First-principles data

DFT-HSE06 run on BCdLiN2 (space group I-4m2, no. 119) finished: bulk modulus = 83 GPa
rev-vdW-DF2 run on BrIOSc2 (space group C2/m, no. 12) (remark: doubtful: the gap is so narrow that the bands may be crossed or inverted) finished: calculated band gap = 0.1 eV
DFT-HSE06 run on Ba2PdSe (space group R-3m) finished: formation energy = -1.4 eV/atom
DFT-r2SCAN run on zirconium titanium molybdenum nitride Zr2TiMoN4 (space group P2/m, no. 10), +1.5% biaxial strain parallel to (100) finished: volume = 11 Å³/atom
r2SCAN-L run on paraelectric thiourea (CH4N2S), under an applied pressure of 1.5 GPa finished: calculated band gap = 3.3 eV
MVS run on ZrSnPtS6 (space group P3m1), +0.5% biaxial strain in the (0001) plane finished: electron effective mass = 0.69 m_e
DFT (LDA) run on Mo8Ir (space group I4/mmm) finished: density of states within about 0.2 eV of the Fermi level = 1.023 states/eV per atom
vdW-DF-cx run on Ruddlesden-Popper strontium orthostannate (space group I4/mmm, no. 139), under an applied pressure of 3 GPa finished: electron effective mass = 0.36 m_e
DFT-PBEsol run on ordered Ta3Ga0.5Al0.5 (space group P-6m2, no. 187) finished: formation energy = 0.0 eV/atom
DFT-r2SCAN run on BAl4As4Sb (space group I-4m2) finished: hole mass (harmonic mean over directions) = 0.372 m_e, shear modulus (Hill average) = 45.95 GPa, Young's modulus (Hill average) = 115.0 GPa, elastic constant C11 = 142.3 GPa, elastic constant C12 = 28.29 GPa
evGW@r2SCAN run on C2I4O2Pt2 (space group C2/c, no. 15), under an applied pressure of 2 GPa finished: calculated band gap = 3.3 eV
r2SCAN+SOC run on CaAgZnSi2 (space group C2) finished: density of states within about 0.4 eV of the Fermi level = 0.197 states/eV per atom, energy relative to the I-4m2 order = -2.115 meV/atom
DFT-HSE06 run on Nb-Mn-In compound Nb2MnIn (space group P4/mmm, no. 123) finished: density of states within about 0.2 eV of the Fermi level = 0.400 states/eV per atom, mean Fermi velocity = 6.349 10⁵ m/s
PET-MAD-S 1.6 (machine-learned potential) run on lanthanum zirconium nitride LaZrN2 (space group R-3m, no. 166) finished: lowest optical phonon at the zone centre (negative if imaginary) = 119.4 cm⁻¹
DFT-PBEsol run on TiWCo5Pt (space group Pmm2) finished: calculated band gap = 0.0 eV
DFT-HSE06 run on Ga2STe2 (space group Imm2), +1.5% biaxial strain in the (100) plane, other dimensions held finished: calculated band gap = 2.4 eV
DFT-PBEsol run on Cd2SSeTe2Zn2 (space group Amm2, no. 38), -1.6% biaxial strain parallel to (001) finished: electron effective mass = 0.07 m_e
PET-OMAD-S (machine-learned potential) run on Ir-Ru compound IrRu5 (space group Cmmm, no. 65), -2% biaxial strain parallel to (001) finished: volume = 13 Å³/atom
r2SCAN+rVV10 run on InPbSb (space group P63mc) finished: density of states within about 0.2 eV of the Fermi level = 0.354 states/eV per atom
rev-vdW-DF2 run on hafnium platinum selenide Hf2PtSe6 (space group R-3, no. 148) finished: shear modulus (Hill average) = 16.69 GPa, Young's modulus (Hill average) = 42.55 GPa, elastic constant C11 = 86.36 GPa, elastic constant C12 = 32.15 GPa, elastic constant C13 = 13.09 GPa
DFT-r2SCAN run on GeLaO6Te (space group P312, no. 149) finished: lattice constant a = 5.229 Å, lattice constant c = 5.209 Å, density = 5.859 g/cm³, mean distance to the nearest neighbour = 1.989 Å
SevenNet-0 (machine-learned potential) run on Co-Al compound Co2Al5 (space group P6_3/mmc, no. 194), +0.8% biaxial strain parallel to (11-20) finished: energy relative to the unstrained cell = 0.719 meV/atom, mean in-plane stress, positive in tension = 1.035 GPa
DFT (LDA) run on Ge8S3Se4Te (space group P4/mmm, no. 123) (remark: doubtful: it includes the strain energy of another functional's geometry) finished: formation energy = -0.2 eV/atom
DFT-HSE06 run on AsC2V4Zn (space group P-6m2, no. 187) (remark: without LO-TO splitting) finished: highest zone-center phonon = 689 cm-1
DFT-HSE06 run on In3GaP2Sb2 (space group Pm) finished: calculated band gap = 0.0 eV
DFT-r2SCAN run on Y5AgIn4 (space group P4/mmm) finished: lattice constant a = 3.585 Å, lattice constant c = 20.18 Å, density = 6.475 g/cm³, mean distance to the nearest neighbour = 3.224 Å
DFT-r2SCAN run on ZrNb2Mn3 (space group I4/mmm) finished: formation energy = 0.1 eV/atom
HSE06+D3 run on C4H12F4O2Se2Sn2 (space group P-1, no. 2) finished: longest distance from O to its first shell of neighbours = 1.712 Å
DFT-r2SCAN run on LuMg2O6Sb (space group R3, no. 146) finished: volume = 11 Å³/atom
DFT-PBEsol run on GeSiY (space group P-6m2, no. 187), P-6m2-type order, 100% pairs of dissimilar atoms finished: density of states within about 0.4 eV of the Fermi level = 0.542 states/eV per atom, highest zone-centre vibration of the computed cell = 304.3 cm⁻¹, energy relative to the P6/mmm order = 5.510 meV/atom
DFT-r2SCAN run on Al2Se3 (aluminum selenide) (space group I4_1md, no. 109) finished: elastic constant C13 = 11.30 GPa, elastic constant C33 = 47.13 GPa, elastic constant C44 = 20.29 GPa, Poisson's ratio (Hill average) = 0.240, longitudinal speed of sound in a polycrystal = 3.898 km/s, transverse speed of sound in a polycrystal = 2.280 km/s
WC run on sodium iron aluminum hydride NaFeAlH6 (space group P312, no. 149), -1.5% biaxial strain parallel to (0001) finished: electron effective mass = 1.10 m_e